compound, symmetry, case, method, result
Sr3Fe2GaO9, P-3m1, "vanadium substituting for iron, 1 in 6", r2SCAN+rVV10, D(E) averaged from about 0.4 eV below to about 0.4 eV above EF 0.104 states/eV per atom; spin polarization around the Fermi energy 68.08 %; net magnetic moment of the simulation cell (spin only) 18 μB; highest spin moment of any atom 3.229 μB
La5Ag2Sn, I4/mcm, "Lu substituting for La (12-fold site), 1 in 20", mTASK, D(E) averaged from about 0.4 eV below to about 0.4 eV above EF 0.864 states/eV per atom
CdPt2Ga, Fmmm, -, PBEsol, D(E) averaged from about 0.4 eV below to about 0.4 eV above EF 0.291 states/eV per atom
Sc4RuInGa2, R-3m, "zirconium substituting for scandium (Zr_{Sc}) (14-fold site), 1 in 16", HSE06, D(E) averaged from about 0.4 eV below to about 0.4 eV above EF 0.320 states/eV per atom
CoAgCu, C2/m, -, HSE06, D(E) averaged from about 0.4 eV below to about 0.4 eV above EF 0.269 states/eV per atom; spin polarization around the Fermi energy -31.73 %; highest spin moment of any atom 2.124 μB
Y4AsTe3, Cmmm, -, HSEsol, D(E) averaged from about 0.4 eV below to about 0.4 eV above EF 0.363 states/eV per atom
ZrTaV4, F-43m, -, PBEsol, D(E) averaged from about 0.4 eV below to about 0.4 eV above EF 1.519 states/eV per atom
Au2AgSn, P4/mmm, "palladium substituting for silver (Pd_{Ag}), 1 in 8", TM, D(E) averaged from about 0.4 eV below to about 0.4 eV above EF 0.308 states/eV per atom